Computed values

With a mean-field microkinetic model on rev-vdW-DF2 (worse than guessing on published processes), we obtain for thermally activated atomic layer deposition of CoSi2 on (110)-oriented, Co/Si-terminated CoSi2 via alternating pulses of Co(tmeda)Cl2 (first) and SiH4 (second) (doses: 10 Pa for 2 s then 100 Pa for 10 s, with 5 s purges, tmeda: tetramethylethylenediamine) (remark: this model missed its lab check; growth from the precursor alone may be false; the model has no sink for the precursor's carbon, so any that stays limits growth; some by-products' volatility is assumed; saturation is unsure, as dense layers rebuild the surface; no growth of CoSi2, with solid C favoured; that may be false, as this functional puts deposition too far uphill; not yet steady) a net Co GPC at 100 °C of 0.017 atoms/nm² and a net Si GPC at 100 °C of 0.035 atoms/nm².